Simulation summary

Task: estimate the PBE+D3(BJ) result for w-BN (+3% uniaxial strain along [0001], other dimensions held).
Answer: energy relative to the unstrained cell 15.95 meV/atom and uniaxial stress, positive in tension 27.81 GPa

Task: estimate the PET-OMat-S (machine-learned potential) result for AgPb$_3$ (I4/mmm) (+0.75% biaxial strain in the (100) plane).
Answer: energy relative to the unstrained cell -0.020 meV/atom and mean in-plane stress, positive in tension -0.004 GPa

Q: What does PET-OMAD-S (machine-learned potential) give for Co$_3$NiSi$_8$ (Pm-3m) (-1.5% biaxial strain in the (110) plane)?
A: The energy relative to the unstrained cell is 6.034 meV/atom and the mean in-plane stress, positive in tension is -5.242 GPa.

Q: What does PET-OMat-S (machine-learned potential) give for Co$_6$PdNi (Pm) (-3% biaxial strain in the (001) plane)?
A: The energy relative to the unstrained cell is 25.74 meV/atom and the mean in-plane stress, positive in tension is -12.33 GPa.

Task: estimate the MACE-MPA-0 (machine-learned potential) result for ordered Hf$_{0.5}$Zr$_{0.5}$O$_2$ (P-4m2) (+0.8% uniaxial strain along [110]).
Answer: energy relative to the unstrained cell 0.956 meV/atom and uniaxial stress, positive in tension 3.302 GPa

Q: What does PBEsol give for ordered SnS$_{1.5}$Se$_{0.5}$ (Imm2) (+1.5% biaxial strain in the (001) plane, other dimensions held)?
A: The energy relative to the unstrained cell is 2.512 meV/atom and the mean in-plane stress, positive in tension is 1.302 GPa.

Q: What does PET-OMAD-S (machine-learned potential) give for Sr2HfZrO6 (P4/mbm) (-2.4% biaxial strain in the (001) plane)?
A: The energy relative to the unstrained cell is 14.79 meV/atom and the mean in-plane stress, positive in tension is -7.527 GPa.

Q: What does WC give for an ultrathin sheet of WS$_2$ (-0.8% biaxial strain in its plane)?
A: The energy relative to the unstrained cell is 2.128 meV/atom and the mean in-plane stress, positive in tension is -1.506 N/m.

Q: What does MACE-MPA-0 (machine-learned potential) give for LiCl (P63mc) (-1.6% biaxial strain in the (0001) plane)?
A: The energy relative to the unstrained cell is 1.472 meV/atom and the mean in-plane stress, positive in tension is -0.697 GPa.

Q: What does EAM (force field) give for FeCoPtNi$_5$ (P4/mmm) (+2.4% uniaxial strain along [110])?
A: The energy relative to the unstrained cell is 2.836 meV/atom and the uniaxial stress, positive in tension is 3.099 GPa.

Q: What does PBEsol give for cubic Ag2O (Pn-3m) (+1.5% uniaxial strain along [110], other dimensions held)?
A: The energy relative to the unstrained cell is 0.801 meV/atom and the uniaxial stress, positive in tension is 1.250 GPa.

Q: What does PBEsol give for hexagonal La$_2$O$_3$ (-0.8% biaxial strain in the (0001) plane)?
A: The energy relative to the unstrained cell is 1.600 meV/atom and the mean in-plane stress, positive in tension is -1.941 GPa.

Task: estimate the MACE-MPA-0 (machine-learned potential) result for Cu2ZrP2 (P-3m1) (-0.8% biaxial strain in the (0001) plane).
Answer: energy relative to the unstrained cell 1.548 meV/atom and mean in-plane stress, positive in tension -2.016 GPa

Q: What does PBEsol give for Ba$_2$TiSnO$_6$ (P4/mmm) (+2% biaxial strain in the (110) plane, other dimensions held)?
A: The energy relative to the unstrained cell is 11.48 meV/atom and the mean in-plane stress, positive in tension is 6.968 GPa.

Q: What does r²SCAN give for rutile-type ZrO$_2$ (-1.2% biaxial strain in the (100) plane)?
A: The energy relative to the unstrained cell is 3.636 meV/atom and the mean in-plane stress, positive in tension is -3.609 GPa.

Q: What does MACE-MPA-0 (machine-learned potential) give for GeSi2 (I-4m2) (+1% biaxial strain in the (001) plane)?
A: The energy relative to the unstrained cell is 1.576 meV/atom and the mean in-plane stress, positive in tension is 1.183 GPa.

Task: estimate the MACE-MPA-0 (machine-learned potential) result for Mg$_3$CdHgSSe$_4$ (Pm) (+1.2% biaxial strain in the (001) plane).
Answer: energy relative to the unstrained cell 2.046 meV/atom and mean in-plane stress, positive in tension 0.975 GPa

Task: estimate the PET-OMat-S (machine-learned potential) result for Ga2AlP3 (Cmc21) (+0.8% biaxial strain in the (100) plane).
Answer: energy relative to the unstrained cell 1.395 meV/atom and mean in-plane stress, positive in tension 1.332 GPa

Q: What does SevenNet-0 (machine-learned potential) give for SrBiO$_2$I (Cmcm) (+0.5% biaxial strain in the (010) plane)?
A: The energy relative to the unstrained cell is 0.359 meV/atom and the mean in-plane stress, positive in tension is 0.475 GPa.

Q: What does PET-OMAD-S (machine-learned potential) give for Ba2BiTaO6 (Pmm2) (+1.5% biaxial strain in the (001) plane)?
A: The energy relative to the unstrained cell is 1.722 meV/atom and the mean in-plane stress, positive in tension is 0.922 GPa.

Task: estimate the PBE+D3 result for KAgAlF$_5$ (Pmmm) (+2.25% shear strain between [001] and [100]).
Answer: energy relative to the unstrained cell 0.623 meV/atom and shear stress 0.295 GPa

Task: estimate the GFN1-xTB (tight binding) result for ordered In$_{0.75}$Al$_{0.25}$N (Pm) (-0.75% biaxial strain in the (100) plane).
Answer: energy relative to the unstrained cell 0.849 meV/atom and mean in-plane stress, positive in tension -1.148 GPa

Q: What does PET-OMat-S (machine-learned potential) give for Li2Ag2Sn2Sb3As (Fmm2) (-2.4% biaxial strain in the (100) plane)?
A: The energy relative to the unstrained cell is 6.002 meV/atom and the mean in-plane stress, positive in tension is -1.519 GPa.

Q: What does PBE give for LaFe$_2$P$_2$ (I4/mmm) (-1.6% biaxial strain in the (001) plane) (remark: doubtful)?
A: The energy relative to the unstrained cell is 6.264 meV/atom.

Task: estimate the PET-OMat-S (machine-learned potential) result for PtNiCu$_3$ (R3m) (+3% biaxial strain in the (0001) plane).
Answer: energy relative to the unstrained cell 20.76 meV/atom and mean in-plane stress, positive in tension 8.087 GPa

Q: What does rigid-ion Morse (force field) give for BaZnO$_2$ (P3$_1$21) (-0.75% biaxial strain in the (0001) plane)?
A: The energy relative to the unstrained cell is 0.659 meV/atom and the mean in-plane stress, positive in tension is -0.820 GPa.

Q: What does RPBE give for Li$_2$HOI (Pnma) (+3.6% shear strain between [100] and [010])?
A: The energy relative to the unstrained cell is 0.391 meV/atom and the shear stress is 0.166 GPa.

Task: estimate the PET-OMat-S+D3(BJ) (machine-learned potential) result for an ultrathin sheet of ZrS$_2$ (+3% biaxial strain in its plane).
Answer: energy relative to the unstrained cell 21.31 meV/atom and mean in-plane stress, positive in tension 3.043 N/m

Task: estimate the PBE+D2 result for CdZrCSe (P3m1) (+1% uniaxial strain along [0001]).
Answer: energy relative to the unstrained cell 0.417 meV/atom and uniaxial stress, positive in tension 0.621 GPa

Q: What does LDA give for ordered Ge$_{0.125}$Si$_{0.875}$ (R3m) (-4.5% biaxial strain in the (0001) plane) (remark: doubtful)?
A: The energy relative to the unstrained cell is 58.82 meV/atom.

Q: What does GFN1-xTB (tight binding) give for Ga8P7As (F-43m) (+1.5% biaxial strain in the (111) plane)?
A: The energy relative to the unstrained cell is 4.430 meV/atom and the mean in-plane stress, positive in tension is 2.060 GPa.

Task: estimate the r²SCAN result for Hf2TiGeO8 (Cm) (+1% biaxial strain in the (001) plane).
Answer: energy relative to the unstrained cell 2.413 meV/atom and mean in-plane stress, positive in tension 3.233 GPa